When Pt(111) with adsorbed PF<sub>3</sub> is calculated with rev-vdW-DF2 (remark: this method missed its lab check on binding energies), the harmonic free energy of adsorption at 10 Pa (200 °C) is -0.45 eV, the harmonic free energy of adsorption at 10 Pa (300 °C) is -0.20 eV and the harmonic free energy of adsorption at 10 Pa (400 °C) is 0.05 eV.
When a single Cu adatom on the Ru(0001) surface whose outermost layer is one-quarter Co is calculated with RPBE (remark: not checked against measurements; the added element's arrangement is assumed), the hopping diffusion barrier in the easiest direction is 0.107 eV.
When the reaction Mo((CH3)3CNH2)((CH3)3CN)(NH2)* → Mo((CH3)3CN)(NH2)* + (CH3)3CNH2* on Mo/N-terminated β-Mo2N(001) is calculated with harmonic transition-state theory on r²SCAN+rVV10//rev-vdW-DF2 (remark: the same calculation in rev-vdW-DF2 missed its lab check on barriers; the saddle is mainly another motion than the bond's breaking), the log10 of the forward rate constant in s⁻¹ (200 °C) is 8.9, the log10 of the forward rate constant in s⁻¹ (300 °C) is 9.9 and the log10 of the forward rate constant in s⁻¹ (400 °C) is 10.6.
We ran r²SCAN+rVV10 on AlN in the NaCl (B1) structure containing 41.7% lutetium on the metal sites (0 GPa, Al<sub>28</sub>Lu<sub>20</sub>N<sub>48</sub> quasirandom supercell, single configuration) (remark: not checked against measurements) and found that its lattice constant a is 4.405 Å.
We ran PBE0-D3(BJ) on the gas-phase reaction BI2 → BI + I and found that its B-I distance to the leaving ligand in the reactant is 2.087 Å, its total Wiberg-Mayer bond order to the leaving ligand is 1.43, its relaxed force constant of the bond that breaks is 234 N/m, its Bader charge on the leaving ligand in the reactant is -0.22 e and its electronic dissociation energy to unrelaxed fragments is 269 kJ/mol.
We ran ωB97M-V//ωB97X-D3(BJ) on the dipolar dissociation (DD) channel e⁻ + SiF<sub>2</sub>(SH) → [SH]⁻ + [SiF<sub>2</sub>]⁺ + e⁻ (gas phase) (remark: not checked against measurements) and found that its thermochemical threshold energy at 0 K is 10.12 eV.
We ran ωB97M-V//ωB97X-D3(BJ) on the AlCl2 + Br⁺ dissociation channel of isolated AlCl2Br⁺ (remark: not checked against measurements) and found that its dissociation energy at 0 K is 5.09 eV.
When a Ga atom (bonded to 4 O; 2.96 Å from the defect) at interstitial H (charge -1; as H on metal; nearest metals Ga at 1.5 Å, Ga at 2.7 Å, In at 2.8 Å, Ga at 3.0 Å and Ga at 3.0 Å) in amorphous multicomponent oxide with In, Ga and Zn cations in a mole ratio of 1:2:1 is calculated with HSE06 on r²SCAN geometries (remark: such values missed their lab check; a learned potential made the glass; usually not the lowest form at this charge; includes a lasting rearrangement of the glass), the quadrupole coupling C_Q of ⁷¹Ga is -27.0 MHz.
We ran rev-vdW-DF2 on CH2C(O)CHCCH adsorbed on Mo(110) and found that its net Bader charge on the adsorbate is -1.99 e, its work function change on adsorption (one adsorbate per 1.12 nm²) is -0.42 eV and its highest harmonic wavenumber of the adsorbate is 3078 cm-1.
We ran r²SCAN + T-matrix and Boltzmann transport on the Fe<sub>i</sub> defect in c-Si (neutral charge state, spin moment 2 μ<sub>B</sub>, defect density 1×10²⁰ cm⁻³) (remark: this method missed its lab check; leaves out scattering by the defect's spin or reorientation) and found that its lattice thermal conductivity at 300 K (free paths limited by boundaries to 20 nm) is 14.0 W/(m K), its lattice thermal conductivity at 300 K (free paths limited by boundaries to 100 nm) is 27.5 W/(m K) and its lattice thermal conductivity at 300 K (free paths limited by boundaries to 1000 nm) is 45.8 W/(m K).
We ran scalar-relativistic r²SCAN on a pair of neutral Ar and Cd atoms in vacuum (energies in the center-of-mass system, classical scattering by the repulsive branch of the lowest state identified) (remark: not checked against measurements; the basis may hold a barely bound electron too tightly) and found that its momentum-transfer cross section (at 3000 eV) is 0.657 Å².
When a 5-layer stack of WSe2 in AbA BcB CbC BcB AbA stacking (sites labeled bottom to top, uppercase for anions and lowercase for cations) is calculated with r²SCAN+rVV10 (remark: not checked against measurements), the valence band maximum relative to the vacuum above (at Γ) is -5.026 eV, the share of the valence band maximum on layer 1 from the bottom is 5 %, the share of the valence band maximum on layer 2 from the bottom is 26 %, the share of the valence band maximum on layer 3 from the bottom is 40 %, the share of the valence band maximum on layer 4 from the bottom is 26 % and the share of the valence band maximum on layer 5 from the bottom is 5 %.
When a top Zr atom (originally bonded to 6 F) carrying 4 Br (the surface has 4 F fewer) on β-ZrF4(100) (1.54 nm² cell) is calculated with r²SCAN+rVV10 (remark: a state may be metastable), the Bader charge of the Zr atom is 2.54 e, the total Bader charge of the ligands is -2.25 e, the outward displacement of the Zr atom is 0.12 Å, the length of the Zr atom's shortest bond to the surface is 2.04 Å and the number of the Zr atom's remaining bonds to the surface is 3.
We ran HSE06-D3(BJ)//r²SCAN+rVV10 on the reaction N-SiH2(NEt2)* + NH2 → N-SiH(NEt2)* + NH3 (hydrogen abstraction by a radical; following N-H* + SiH2(NEt2)2 → N-SiH2(NEt2)* + HNEt2; the grafted Si is bonded to one NH of the surface) on β-Si3N4(0001) with 6.0 NH2 and 6.0 NH per nm² (1.50 nm² cell) (remark: not checked against measurements; no other adsorption site was searched) and found that its adsorption energy before reaction (negative if bound) is -0.24 eV.
When gaseous B(SH) (name: (sulfanyl)boron) is calculated with ωB97X-D3(BJ), the B-S distance is 1.803 Å.
We ran HSE06//r²SCAN+rVV10 on the removal of one surface atom as H2O(g) on initially bare amorphous HfO2, after adsorbing 5.0 HCl per nm² (1.20 nm² cell) (remark: not checked against measurements; a rebuilt layer, which a real surface needn't reach; an upper bound; one patch of a glass that a learned potential made) and found that its removal energy (at the easiest site found, with any ligands taken from the surface) is 1.38 eV.